Simulation summary

Formula, Case, Theory, Remark, Result
the aqueous cleavage of the Sn-O bond of Sn(OH)3-OSn(OH)3 (a cluster model of SnO2) by OH⁻, "4 further explicit waters, etchant at 1 mol/L, hydrolysis", ωB97M-V/SMD//B3LYP-D4, "this method missed its lab check; includes the metal's uptake of water; the metal may hold too few waters; forms with a further bridge, which can be much lower, were left out", "relative electronic energy of the pre-reactive complex (separated reactants set to zero) -231.4 kJ/mol; ΔE_elec(TS, Sn–O cleavage) vs. separated reactants -189.7 kJ/mol; electronic energy of the post-reactive complex measured from the reactants at infinite separation -195.8 kJ/mol"
α-cristobalite SiO2(101) with 4.9 single silanols per nm², "band of the twist of CH2 bonded to two C (mixed with the wag of CH2 bonded to C and Si; one mode per cell) at the reacting site after the step O-H* + Si(nPr)(OMe)3 → O-Si(nPr)(OMe)2* + MeOH, 1.6 nm² cell", DFT-PBEsol, not checked against measurements; the product may have lower forms, IR intensity per cell with the field normal to the surface 1.6 km/mol
"SiH2(NEt2)2 adsorbed on hydroxylated monoclinic ZrO2(-111), with 4.5 bridging OH per nm²", "coverage 0.75 per nm², intact", r²SCAN+rVV10, a bond of the surface opens, surface distortion energy 1.00 eV; adsorbate contribution to the deformation energy 1.70 eV; E_int between the deformed adsorbate and surface -4.50 eV; nonlocal dispersion component of E_ads -0.88 eV
a-Al2O3 on a-InGaZnO4, Al atom (bonded to 3 O at 1.77 to 2.01 Å; 1.6 Å from the defect's centre; 3.7 Å into the amorphous Al2O3 from the interface) at an O vacancy (charge 0; 5.1 Å into the amorphous Al2O3 from the interface) in a stack, r²SCAN ΔSCF on HSE06 geometries, atoms' shifts narrowly missed their lab check; one small model of the interface; the frozen core made Al's shifts 12% off in test molecules, core-level shift (CLS) of Al 2p from its mean binding energy inside the pristine (defect-free) amorphous Al2O3 -0.87 eV